{"compound": "interstitial H near the SiO2/Si(111) interface", "system": "0.1 Å deep in the amorphous SiO2 measured from interface #2, number of Si bonds 2 for charge +1 e and 1 for charge -1 e", "method": "DFT (r2SCAN)", "remark": "one site in one model; a metastable level in HSE06; the same calculation in HSE06 missed its lab check", "thermodynamic transition level ε(+1/0) relative to the Si valence band maximum [eV]": 0.65, "thermodynamic transition level ε(0/-1) relative to the Si valence band maximum [eV]": 0.62}